Crystal; System; Theory; Remark; Result
Rh(cyclo-CCH2CH2CHCHCH2CH2CH)* → Rh* + cyclo-CCH2CH2CHCHCH2CH2CH* on Rh(211); -; RPBE//rev-vdW-DF2; this method puts whole depositions too far uphill; reaction energy at infinite separation of the adsorbed species 0.44 eV
gaseous Si(CH3)3(NHSiH2NHSiH2NHSi(CH3)3); -; ωB97X-D3(BJ); -; electric dipole moment 1.73 D
methylated amorphous SiO2 (a model of SiOCH), with 2.8 Si-CH3 and 1.4 OH per nm², carrying the product of O-H* + Ru(C6H6)(chd) → O-Ru(C6H6)(chd·H)*; reaction Ru(C6H6)(chd·H)* + H2 → Ru(chd·H)(H2)* + C6H6 (with further changes of bonds), 1.45 nm² cell, gas at 10 Pa; transition-state theory on rev-vdW-DF2//r2SCAN+rVV10; "not checked against measurements; a lower path may exist; one patch of a glass that a learned potential made; the slab may have a lower form"; "Ea(from adsorbed state, 250 °C) in the Arrhenius rate law 1.16 eV; log10 of the forward rate constant from the adsorbed state (s⁻¹) at 250 °C 1.0; log10 of the reactive sticking probability at 250 °C -12.0"
rutile-type TiO2 with 2 substitutional Bi on the Ti sublattice and 1 vacancy on the O sublattice per 8-formula-unit cell; lowest arrangement found, stress-free, space group Cm, the ideal rutile cell's axes a ≤ b; r2SCAN+rVV10; "this method missed its lab check; the cell is polar, so this may be a frozen ferroelectric's response; undoped rutile TiO2 comes out much too soft"; "soft TO mode frequency for E ∥ a 230 cm^-1; frequency of the soft mode polarized along b 230 cm^-1; frequency of the soft mode polarized along c 131 cm^-1; relative contribution of the soft mode to the lattice dielectric constant along a 0.28; soft-mode fraction of the ionic dielectric constant along b 0.28; relative contribution of the soft mode to the lattice dielectric constant along c 0.22"
dipolar dissociation (DD) channel e⁻ + RhO(OH)2 → [OH]⁻ + [RhO(OH)]⁺ + e⁻ (gas phase); -; ωB97M-V//ωB97X-D3(BJ); not checked against measurements; Eth (thermochemical, 0 K) 10.56 eV
the (21-33) twin boundary in WC-type MoP; -; r2SCAN; -; "shortest Mo-Mo contact 2.88 angstrom; nearest-neighbour Mo–P spacing (minimum) 2.34 angstrom; shortest P-P contact 2.30 angstrom"
free-standing wz-AlN(0001) (bulk space group P6_3mc, thickness of 3 cation layers); bare, faces named by its polarization as cut; r2SCAN+rVV10; "not checked against measurements; the film left that phase as it relaxed, and what it became depends on the search"; "average Bader charge on the cations of cation plane 1, counting from the surface with positive polarization charge 2.42 e; average Bader charge on the cations of cation plane 2, counting from the surface with positive polarization charge 2.44 e; average Bader charge on the cations of cation plane 3, counting from the surface with positive polarization charge 2.42 e"
NMe3 adsorbed on Si(100)-(2×1), with one Cl on each dimer atom; coverage 0.85 per nm², intact; r2SCAN+rVV10; -; smallest interatomic distance between non-bonded adsorbate N and surface Cl atoms 3.09 angstrom